Q: What does r2SCAN give for the complex formed by a silicon substitutional on gallium and a gallium vacancy defect in alpha-gallium(III) nitride (charge -1, C1 symmetry, local vibrational mode: the 3rd highest of 6 found about its light atoms, mainly a stretch of N-Si) (remark: the defect has a further local mode, which wasn't calculated; may lie within the host's longitudinal optical band)?
A: The share of the mode's kinetic energy (on an N 1.80 Å from the defect's Si) is 0.33, the share of the mode's kinetic energy (on the defect's Si) is 0.13, the share of the mode's kinetic energy (on a nearby N, the higher in share of 2 such) is 0.10, the share of the mode's kinetic energy (on an N 1.79 Å from the defect's Si) is 0.07 and the share of the mode's kinetic energy (on a nearby N, the lower in share of 2 such) is 0.05.

Task: estimate the r2SCAN result for the complex formed by a silicon antisite on the carbon site and a silicon antisite on the carbon site in 4H-silicon carbide [P63mc, no. 186] (4H polytype, charge 0, Cs symmetry, local vibrational mode: the highest of 5, in a phonon gap).
Answer: share of the mode's kinetic energy (on the defect's Si) 0.33, share of the mode's kinetic energy (on a Si 2.15 Å from the defect's Si, the higher in share of 2 such) 0.21, share of the mode's kinetic energy (on a nearby Si, the highest in share of 4 such) 0.14, share of the mode's kinetic energy (on a Si 2.15 Å from the defect's Si, the lower in share of 2 such) 0.06, share of the mode's kinetic energy (on a nearby Si, the 2nd highest in share of 4 such) 0.04 and share of the mode's kinetic energy (on a nearby Si, the 3rd highest in share of 4 such) 0.03